Computed values

Within r²SCAN, open-framework Si (Si24) (+1% biaxial (010) strain at constant perpendicular cell length) is found to have an energy relative to the unstrained structure of 2.650 meV/atom and a ⟨σ∥⟩ (tension positive) of 1.912 GPa.